Crystal & Theory & Remark & Calculated energy gap including band tails [eV] \\
\hline
melt-quenched amorphous 51.9Al₂O₃–33.3Y₂O₃–14.8SiO₂ (mol%) & r²SCAN & a learned potential made the glass & 4.26 \\
amorphous Si35Y29Ta24Al12 oxide & HSE & a learned potential made the glass & 5.15 \\
melt-quenched amorphous 74.2MgO–22Al₂O₃–3.8Sc₂O₃ (mol%) & HSE & a learned potential made the glass & 4.56 \\
amorphous Al47Si35Sc18 oxide & HSE & a learned potential made the glass & 5.34 \\
melt-quenched amorphous Si₀.₅₄₅Al₀.₄₀₅Y₀.₀₅O₁.₂₈₉N₀.₃₂₂ & HSE & a learned potential made the glass & 4.69 \\
amorphous Si45Ta45Ti10 oxynitride with 34% N & r²SCAN & a learned potential made the glass & 2.38 \\
melt-quenched amorphous 25.4Al₂O₃–43.3SiO₂–18.8SrO–12.5TiO₂ (mol%) & HSE & a learned potential made the glass & 4.90 \\
melt-quenched amorphous 47Al₂O₃–29Sc₂O₃–24Ta₂O₅ (mol%) & HSE & a learned potential made the glass & 5.09 \\